Computed values

SeTl2 (#164) by DFT-PBEsol (remark: without LO-TO splitting) => ω_max(Γ) 100 cm^-1
Mg2S2Se3TeZn4 (#5) by DFT-PBEsol => V/N 23 A^3/atom